DFT results

| Formula | Case | Theory | Result |
|---|---|---|---|
| [SnCl4]2- (solvent: water) | distorted seesaw, singlet | ωB97M-V/SMD//B3LYP-D4 with no outer waters | IAO charge on Sn 0.75 e; average net charge per Cl ligand from IAO population analysis -0.69 e |
| [Sn(C2H4O2)(OH)(H2O)2]⁺ cation in water | distorted seesaw, singlet, ligand bound by 1 carboxyl O, protonated at carboxyl O; ligand, in any protonation state: acetate | ωB97M-V/SMD//B3LYP-D4 with no outer waters | IAO charge on Sn 1.19 e; intrinsic atomic orbital charge on the acetate ligand -0.01 e; OH ligand charge (IAO) -0.48 e; IAO charge per coordinated H2O (avg.) 0.15 e; most positive H atomic charge (IAO) 0.436 e |
| aqueous [SnF6]²⁻ | octahedral, singlet | ωB97M-V/SMD//B3LYP-D4 with no outer waters | IAO charge on Sn 2.15 e; average net charge per F ligand from IAO population analysis -0.69 e |
| aqueous [SnCl6]²⁻ | octahedral, singlet | ωB97M-V/SMD//B3LYP-D4 with no outer waters | IAO charge on Sn 1.26 e; average net charge per Cl ligand from IAO population analysis -0.54 e |
| aqueous [SnCl(H2O)5]³⁺ | octahedral, singlet | ωB97M-V/SMD//B3LYP-D4 with no outer waters | IAO charge on Sn 1.95 e; IAO atomic charge of the chlorine ligand -0.34 e; IAO charge per coordinated H2O (avg.) 0.28 e; most positive H atomic charge (IAO) 0.474 e |
| [Sn(C2H4NO2)(OH)3(H2O)] in water | distorted octahedral, singlet, ligand bound by 1 amine N and 1 carboxyl O; ligand, in any protonation state: glycinate | ωB97M-V/SMD//B3LYP-D4 with no outer waters | IAO charge on Sn 1.94 e; intrinsic atomic orbital charge on the glycinate ligand -0.41 e; mean IAO fragment charge per hydroxido ligand -0.57 e; IAO-derived charge of the aquo ligand 0.17 e; most positive H atomic charge (IAO) 0.441 e |
| [Sn(C6H4O2)(OH)2(H2O)2] in water | octahedral, singlet, ligand bound by 2 phenolic O; ligand, in any protonation state: catecholate | ωB97M-V/SMD//B3LYP-D4 with no outer waters | IAO charge on Sn 1.96 e; intrinsic atomic orbital charge on the catecholate ligand -1.24 e; IAO charge per coordinated H2O (avg.) 0.19 e; mean IAO fragment charge per hydroxido ligand -0.55 e; most positive H atomic charge (IAO) 0.446 e |
| aqueous [SnF(OH)3(H2O)2] | octahedral, singlet | ωB97M-V/SMD//B3LYP-D4 with no outer waters | IAO charge on Sn 2.01 e; IAO atomic charge of the fluorine ligand -0.69 e; mean IAO fragment charge per hydroxido ligand -0.56 e; IAO charge per coordinated H2O (avg.) 0.18 e; most positive H atomic charge (IAO) 0.444 e |
| [SnF(OH)(H2O)2] in water | seesaw, singlet | ωB97M-V/SMD//B3LYP-D4 with no outer waters | IAO charge on Sn 1.13 e; IAO atomic charge of the fluorine ligand -0.72 e; OH ligand charge (IAO) -0.62 e; IAO charge per coordinated H2O (avg.) 0.11 e; most positive H atomic charge (IAO) 0.424 e |
| [Sn(C3H4N2)(OH)(H2O)2]⁺ cation in water | distorted seesaw, singlet, ligand bound by 1 ring N, protonated at ring N; ligand, in any protonation state: pyrazole | ωB97M-V/SMD//B3LYP-D4 with no outer waters | IAO charge on Sn 1.11 e; intrinsic atomic orbital charge on the pyrazole ligand 0.24 e; IAO charge per coordinated H2O (avg.) 0.12 e; OH ligand charge (IAO) -0.58 e; most positive H atomic charge (IAO) 0.427 e |
| [SnF2(OH)]- (solvent: water) | trigonal pyramidal, singlet | ωB97M-V/SMD//B3LYP-D4 with no outer waters | IAO charge on Sn 1.12 e; average net charge per F ligand from IAO population analysis -0.73 e; OH ligand charge (IAO) -0.65 e; most positive H atomic charge (IAO) 0.373 e |
| [SnF5(OH)]2- (solvent: water) | octahedral, singlet | ωB97M-V/SMD//B3LYP-D4 with no outer waters | IAO charge on Sn 2.10 e; average net charge per F ligand from IAO population analysis -0.70 e; OH ligand charge (IAO) -0.60 e; most positive H atomic charge (IAO) 0.387 e |
| [Sn(C6H4O2)(H2O)2] in water | distorted seesaw, singlet, ligand bound by 2 phenolic O; ligand, in any protonation state: catecholate | ωB97M-V/SMD//B3LYP-D4 with no outer waters | IAO charge on Sn 1.11 e; intrinsic atomic orbital charge on the catecholate ligand -1.32 e; IAO charge per coordinated H2O (avg.) 0.10 e; most positive H atomic charge (IAO) 0.423 e |
| aqueous species Sn(NH3)2(H2O)2²⁺ | distorted seesaw, singlet | ωB97M-V/SMD//B3LYP-D4 with no outer waters | IAO charge on Sn 1.16 e; mean charge on an ammine (NH3) ligand from intrinsic atomic orbital analysis 0.28 e; IAO charge per coordinated H2O (avg.) 0.14 e; most positive H atomic charge (IAO) 0.434 e |